Computed values

We ran r2SCAN+rVV10 on CdZn4Se5 in I-4 and found that its net moment is 0.00 μB per atom.
We ran DFT (r2SCAN) on triclinic Bi4Nb2O11 in P-1, No. 2 and found that its elongation of the equilibrium shape is 1.04, its flatness of the equilibrium shape is 1.39, its share of the equilibrium shape on its main form of face is 32 %, its mean surface energy of the equilibrium shape is 0.491 J/m², its formation energy of a 5 nm particle is -1.947 eV per atom and its sphericity of the equilibrium shape is 0.86.
We ran DFT (r2SCAN) on the hexagonal CaPd5 (21-30) surface in P6/mmm, No. 191 and found that its work function is 4.08 eV.
We ran DFT (r2SCAN) on a (011)-oriented surface of güggenite (Cu2MgO3) (remark: may be polar) and found that its surface energy is 0.93 J/m².
We ran DFT (r2SCAN) on Gd2Co2Hg in Cmmm and found that its surface energy of the lowest termination of the easiest face is 0.80 J/m² and its work function of the lowest termination of the easiest face is 2.88 eV.
We ran DFT (r2SCAN) on hexagonal Al2C in P63/mmc, No. 194 and found that its energy of formation is -0.07 eV per atom.
We ran hybrid DFT (HSE06) on orthorhombic Rb2CdGeSe4 in Fddd, No. 70 and found that its computed band gap is 2.98 eV.
When rhombohedral HoH2Cl in R-3m, No. 166 is calculated with r2SCAN+rVV10 (remark: 4f moments left out), the net moment is 0.00 μB per atom.
When triclinic CrGe7As8Te20 in P1, No. 1 is calculated with r2SCAN+rVV10, the density is 6.24 g/cm³, the energy above competing phases is 46 meV/atom and the cohesive energy is 2.99 eV/atom.
We ran hybrid DFT (HSE06) on orthorhombic LuInO3 in Ibca, No. 73 and found that its energy of formation is -2.63 eV per atom.
We ran r2SCAN with the RPA's correction on a neutral Pt vacancy in MgPt5Si in P4/mmm and found that its energy of a vacancy of Pt with the RPA's correction is 1.44 eV.
When Au2S in Pn-3m is calculated with B3LYP, the net moment is 0.00 μB per atom.
When thortveitite-type scandium pyrogermanate in C2/m, No. 12 is calculated with r2SCAN+rVV10, the shear modulus is 60 GPa and the Young's modulus is 160 GPa.
We ran DFT (r2SCAN) on cubic Mg2Pd in Fd-3m, No. 227 and found that its net moment is 0.00 μB per atom.
We ran r2SCAN+rVV10 on tetragonal SrZnBi2 in I4/mmm, No. 139 and found that its energy of formation is -0.54 eV per atom.
We ran RPBE on cubic CuRh2Te4 in Fd-3m, No. 227 (remark: −2.29 eV on another face) and found that its adsorption energy of O less that of OOH by RPBE is -1.84 eV.
When monoclinic Na2Re3Se6 in C2/c, No. 15 is calculated with r2SCAN+rVV10, the volume is 22.3 Å³ per atom.
When trigonal AcMgAgP2 in P3m1, No. 156 is calculated with the study of doping limits (r2SCAN, against HSE06's band edges), the n-type doping limit below the conduction-band bottom is 0.24 eV and the p-type doping limit above the valence-band top is 0.40 eV.
When BiAuO2 in P21/m is calculated with hybrid DFT (HSE06), the computed least direct gap is 2.45 eV.
We ran DFT (r2SCAN) on the monoclinic FeNi5 (101) surface in C2/m, No. 12 and found that its work function is 4.93 eV.
When the orthorhombic LaNi4Si (041) surface in Cmmm, No. 65 (NM calculation) is calculated with DFT (LDA), the surface energy is 1.87 J/m².
When the (111) surface of YIn2Sn in P4/mmm is calculated with DFT (r2SCAN), the adsorption energy of whole H2 in r2SCAN is -0.23 eV.
When the stibnite-type BiSbSe3 (100) surface is calculated with r2SCAN+rVV10, the surface energy is 0.23 J/m².
When cubic Sc3GaO6 in Ia-3, No. 206 is calculated with hybrid DFT (HSE06), the computed least direct gap is 4.41 eV and the computed band gap with spin-orbit coupling is 4.40 eV.
When a neutral vacant Se site (VSe) in orthorhombic dysprosium(III) selenide (Dy2Se3) in Fddd, No. 70 is calculated with DFT (r2SCAN) (remark: 4f moments left out), the change of the net moment by a vacancy is 1.02 μB.
We ran the study of a defect in HSE06 (with r2SCAN+rVV10's lattice and size correction) on Ni in an interstitial position (Ni_i) in monoclinic Sn3WO6 in C2/c, No. 15 and found that its defect's donor level by HSE06, below the conduction-band bottom is 0.78 eV and its defect's deepest level by HSE06, from the nearer band edge is 0.78 eV.
We ran HSE06 with spin-orbit coupling where it matters, at 300 K on tetragonal zinc antimonate (ZnSb2O6) in P42/mnm, No. 136 and found that its density-of-states mass of the electrons in HSE06 is 0.26 mₑ.
When the (010) surface of MnV2O5 in Cmcm (on: cation) is calculated with r2SCAN+U, the adsorption energy of H2O on a metal or metalloid ion is -1.52 eV, the adsorption energy of NH3 on a metal or metalloid ion is -1.64 eV and the adsorption energy of H2O on a metal or metalloid ion less that of NH3 is 0.12 eV.
We ran r2SCAN+U, at the ground state's structure on Cs3Sr2H7 in I4/mmm and found that its estimated depth of Ce³⁺'s 5d level below the conduction band is 1.47 eV.
When cubic CdTi8Sn7F48 in Fm-3m, No. 225 is calculated with PBE0, the energy of formation is -3.12 eV per atom.
When cubic Y3ZnN in Pm-3m, No. 221 is calculated with DFT-PBEsol, the density is 5.49 g/cm³, the energy above competing phases is 53 meV/atom and the states at Fermi level is 0.72 per eV per atom.
We ran DFT (r2SCAN) on tetragonal Zr4CN in I41md, No. 109 and found that its computed band gap is 0.00 eV.